DFT results

HSE06 run on indium gallium zinc oxide in R3m, Hf atom occupying an In lattice site (Hf(In)), ordered host, defect in charge state +1 finished: minimum principal value of the onsite force-constant tensor Φ_ii of the hafnium atom = 12.2 eV/Å², on-site IFC of Hf (intermediate axis) = 23.0 eV/Å², on-site force constant of Hf along the stiffest direction = 23.0 eV/Å²
PBEsol on HSE06 geometries run on low quartz (silica), Ge-vacancy pair (Ge(Si)–V(O)), charge -1, spin 1/2, about C1 symmetry, nucleus: O with 2 Si at 1.60 to 1.64 Å, 3.71 Å from the atom with the most spin (remark: a lower, rearranged state exists) finished: ¹⁷O A_iso = -64.9 MHz, anisotropic ¹⁷O hyperfine coupling constant b (A∥ = a + 2b) = -9.28 MHz, e²qQ/h for ¹⁷O = -4.44 MHz, Voronoi atomic spin population ρ = 0.064 electrons
scalar-relativistic CCSD(T) run on neutral Co atom interacting with a neutral Mo atom in vacuum, pair energy minus the sum of the isolated-atom energies, lowest state found (remark: not checked against measurements) finished: pair interaction energy at an interatomic distance of 0.7 Å = 534.1 eV, pair interaction energy at an interatomic distance of 0.8 Å = 296.6 eV, pair interaction energy at an interatomic distance of 0.9 Å = 171.4 eV, pair interaction energy at an interatomic distance of 1 Å = 101.1 eV, pair interaction energy at an interatomic distance of 1.1 Å = 59.66 eV, pair interaction energy at an interatomic distance of 1.2 Å = 34.63 eV
HISS + transition-state theory with r2SCAN prefactors run on oxygen vacancy (V_O) in amorphous indium gallium oxide with In:Ga = 1:2, 180-atom model no. 7 (remark: a learned potential made the glass; not checked against measurements) finished: activation energy for defect diffusion (charge +2, 100–400 °C) = 2.62 eV, log10 of the pre-exponential factor of the diffusion coefficient in cm²/s, q = +2, from 100 to 400 °C = 0.3
r2SCAN+rVV10//rev-vdW-DF2 run on the reaction CH3N(C)CH* → CH3NC* + CH* on Rh(111) (remark: not checked against measurements; the slab's lower magnetic state isn't used) finished: surface reaction energy ΔE, each adsorbate in its own cell = -0.86 eV
HSE06 run on Si dangling bond (backed by three Si) near the interface of HfO2/SiO2 on Si(001) (model 2), 0.8 Å deep in Si, interface 1, top SiO2/Si(001) interface (remark: one site in one model; this method failed its lab check) finished: E(+1/0) − E_V, with E_V of Si = 0.05 eV, E(0/-1) − E_V, with E_V of Si = 0.81 eV
r2SCAN+rVV10 run on SiMe3(NEt2) adsorbed on bare Ru(0001), associative (non-dissociative) adsorption at 0.99 nm⁻² finished: q_ads (Bader, net) = 0.02 e, work function change upon adsorption = -1.72 eV
binary-encounter-Bethe (BEB) theory on Hartree-Fock orbitals with an ωB97M-V threshold run on gaseous AlCl2(AsH3), name: (arsine)dichloroaluminium (remark: not checked against measurements) finished: total ionisation cross section σ_ion for 50 eV electrons = 14.1 Å², total ionisation cross section σ_ion for 70 eV electrons = 14.3 Å², total ionisation cross section σ_ion for 100 eV electrons = 13.4 Å², total ionisation cross section σ_ion for 200 eV electrons = 9.97 Å², total ionisation cross section σ_ion for 500 eV electrons = 5.57 Å², total ionisation cross section σ_ion for 1000 eV electrons = 3.30 Å²